Simulation summary

Formula & Symmetry & Case & Functional & Remark & Result & experimental value \\
\hline
WO₂ & P4₂/mnm, No. 136 & in the unit cell of GeO₂ & DFT-PBE & - & mean NN distance 1.865 Å; mean distance between the tungsten site and the 6 closest atoms 1.924 Å & - \\
WMoO6 & Pmn21 & +2% biaxial strain in the (010) plane, other dimensions held & HSE06@PBE & - & theoretical lowest direct band-gap energy E_dir 4.200 eV & - \\
GeHf₂N₄ & Pm, No. 6 & - & HSE06@PBE & - & theoretical bandgap 2.47 eV & - \\
CdMnTi₂O₆ & Pmc2₁, No. 26 & - & PBE+U & - & largest single-site spin moment (m_max) 4.620 μB & - \\
TiBiSc₂O₆ & R32, No. 155 & - & SCAN & doubtful: it includes the strain energy of another functional's geometry & enthalpy of formation -2.84 eV/atom & - \\
Cs2SnI6 & Fm-3m & -2.25% uniaxial strain along [111] & DFT-PBE & - & cell parameter a 12.01 Å; theoretical density 4.401 g/cc; mean NN distance 3.194 Å; shortest center-to-vertex distance in the I coordination polyhedron 2.909 Å; maximum first-shell bond length around iodine 2.909 Å; average transverse strain 0.595 % & unstrained Cs2SnI6 (cubic, Fm-3m): a = 11.628 Å (powder, 298 K, XRD Rietveld refinement) \\
SnSeTe & P3m1, No. 156 & -2.25% [1-100] uniaxial strain & PBE+D3(BJ) & - & atomic volume 27.0 Å3/atom & - \\
TaMoO₄ & Cmmm, No. 65 & - & DFT-PBEsol & - & atomic volume 11.3 Å3/atom & - \\